| Compound | Space group | Theory | Result |
|---|---|---|---|
| GdErH2I4 | P-6m2 | r2SCAN+rVV10 | net moment μ_net not counting the erbium 4f electrons 0.00 μB per formula unit |
| CeEr2YN4 | P2/m | r²SCAN | net moment μ_net not counting the erbium 4f electrons 0.00 μB per formula unit |
| CeErS3 | P21/m | r²SCAN | net moment μ_net not counting the erbium 4f electrons 1 μB per formula unit; magnetization excluding the Er 4f moments 0.10 T |
| Rb3CeEr2S6 | C2/m | r2SCAN+rVV10 | net moment μ_net not counting the erbium 4f electrons 0.00 μB per formula unit |